DFT results

| compound | case | functional | remark | energy to remove one atom from the cluster as an isolated adatom [eV] |
|---|---|---|---|---|
| 4-atom cluster of cobalt on an α-cristobalite SiO2(101) slab terminated with 4.9 single silanols nm⁻² | putative global minimum, unreacted with the surface | DFT-PBEsol | the same calculation in r2SCAN+rVV10 missed its lab check; may include a change of the surface itself; rests on an intact structure that is metastable against reacting with the surface | 3.18 |
| In_4 on bare Ge(100)-p(2×2) featuring buckled surface dimers, no passivation | putative global minimum, unreacted with the surface | r²SCAN+rVV10 | this method missed its lab check; may include a change of the surface itself | 0.35 |